Calculated properties

- t-phase ZrO2 (space group P42/nmc) with 6.25 cation% Ge, ε_xx = ε_yy = +2% referred to the polar phase's (111) plane, this phase's own lowest-energy orientation, one SQS realization, Zr30Ge2O64: r2SCAN meta-GGA (remark: not checked against measurements; the tetragonal cell is distorted, and is tetragonal only on average) shortest lattice parameter of the pseudocubic cell 5.099 Å, intermediate pseudocubic lattice parameter 5.134 Å, longest cell edge in the pseudocubic setting 5.270 Å
- t-phase HfO2 (space group P42/nmc) with 9.38 cation% Si, relaxed lattice parameters and positions (zero stress), one Hf29Si3O64 SQS, no configurational averaging: HSE06 hybrid DFT (remark: not checked against measurements; the tetragonal cell is distorted, and is tetragonal only on average) shortest lattice parameter of the pseudocubic cell 5.021 Å, intermediate pseudocubic lattice parameter 5.028 Å, longest cell edge in the pseudocubic setting 5.237 Å
- ZrO2 with the monoclinic P21/c structure and 12.5% cationic substitution by Ge, relaxed lattice parameters and positions (zero stress), one Zr28Ge4O64 SQS, no configurational averaging: r2SCAN+rVV10 (remark: not checked against measurements; the monoclinic phase is strongly distorted) shortest lattice parameter of the pseudocubic cell 5.102 Å, intermediate pseudocubic lattice parameter 5.107 Å, longest cell edge in the pseudocubic setting 5.354 Å
- tetragonal (P42/nmc) HfO2 with Sc on 6.25% of the cation sites and compensating vacancies on 1.56% of the O sites, clamped to the polar phase's (111) plane at +2% biaxial strain, in its own lowest orientation, one quasi-random Hf30Sc2O63 cell: GGA-PBEsol (remark: not checked against measurements; the tetragonal cell is distorted, and is tetragonal only on average) shortest lattice parameter of the pseudocubic cell 5.075 Å, intermediate pseudocubic lattice parameter 5.078 Å, longest cell edge in the pseudocubic setting 5.189 Å
- polar orthorhombic (Pca21) Hf0.5Zr0.5O2 with Ge on 6.25% of the cation sites, ε_xx = ε_yy = 0% referred to the polar phase's (001) plane, this phase's own lowest-energy orientation, one SQS realization, Hf15Zr15Ge2O64: DFT-LDA (remark: not checked against measurements) shortest lattice parameter of the pseudocubic cell 4.977 Å, intermediate pseudocubic lattice parameter 5.003 Å, longest cell edge in the pseudocubic setting 5.214 Å
- lanthanum–gallium co-doped tetragonal ZrO2 (P42/nmc), on 6.25% and 6.25% of cation sites respectively, with 3.12% of O sites vacant as compensation, relaxed lattice parameters and positions (zero stress), one Zr28La2Ga2O62 SQS, no configurational averaging: r2SCAN+rVV10 (remark: not checked against measurements) shortest lattice parameter of the pseudocubic cell 5.114 Å, intermediate pseudocubic lattice parameter 5.165 Å, longest cell edge in the pseudocubic setting 5.166 Å
- tetragonal ZrO2 (P42/nmc), polar-phase (001) in-plane lattice, ε_∥ = -3%, this phase in its lowest-energy epitaxial orientation: r2SCAN+rVV10 (remark: not checked against measurements) shortest lattice parameter of the pseudocubic cell 4.909 Å, intermediate pseudocubic lattice parameter 5.113 Å, longest cell edge in the pseudocubic setting 5.245 Å
- Al-doped m-Hf0.75Zr0.25O2 (P21/c), 12.5 cat% Al, with 3.12% compensating O vacancies, relaxed lattice parameters and positions (zero stress), one Hf21Zr7Al4O62 SQS, no configurational averaging: HSE06 hybrid DFT (remark: not checked against measurements) shortest lattice parameter of the pseudocubic cell 5.096 Å, intermediate pseudocubic lattice parameter 5.107 Å, longest cell edge in the pseudocubic setting 5.320 Å
- nonpolar Pbcn phase of HfO2 with 6.25% cation-site Ta and 3.12% anion-site N substitution, relaxed lattice parameters and positions (zero stress), one Hf30Ta2O62N2 SQS, no configurational averaging: GGA-PBEsol (remark: not checked against measurements) shortest lattice parameter of the pseudocubic cell 4.897 Å, intermediate pseudocubic lattice parameter 5.190 Å, longest cell edge in the pseudocubic setting 5.715 Å
- HfO2 in the centrosymmetric, antipolar orthorhombic Pbca structure, polar-phase (011) in-plane lattice, ε_∥ = +2%, this phase in its lowest-energy epitaxial orientation: r2SCAN+rVV10 (remark: not checked against measurements) shortest lattice parameter of the pseudocubic cell 4.996 Å, intermediate pseudocubic lattice parameter 5.067 Å, longest cell edge in the pseudocubic setting 5.336 Å
- Al-doped m-Hf0.5Zr0.5O2 (P21/c), 6.25 cat% Al, with 1.56% compensating O vacancies, ε_xx = ε_yy = +3% referred to the polar phase's (001) plane, this phase's own lowest-energy orientation, one SQS realization, Hf15Zr15Al2O63: r2SCAN+rVV10 (remark: not checked against measurements) shortest lattice parameter of the pseudocubic cell 5.084 Å, intermediate pseudocubic lattice parameter 5.169 Å, longest cell edge in the pseudocubic setting 5.397 Å
- tetragonal (P42/nmc) ZrO2 with Lu on 6.25% of the cation sites and compensating vacancies on 1.56% of the O sites, clamped to the polar phase's (001) plane at 0% biaxial strain, in its own lowest orientation, one quasi-random Zr30Lu2O63 cell: r2SCAN meta-GGA (remark: not checked against measurements) shortest lattice parameter of the pseudocubic cell 5.082 Å, intermediate pseudocubic lattice parameter 5.100 Å, longest cell edge in the pseudocubic setting 5.289 Å